r2SCAN+rVV10 gives a surface Ti atom (bonded to 5 N, and to O of the adsorbate; 0.5 Å above the adsorbate-free surface's top heavy atom) beside reacted N2O (split into N2 (on Ti) and O (on Ti)) on TiN(100) (clean surface) (coverage 0.86 per nm²) (remark: other products may be lower) a shortest Ti–N bond of 2.18 Å, a distance from Ti to its farthest bonded N neighbor of 2.63 Å and a length of the Ti-O bond to the adsorbed species of 1.64 Å.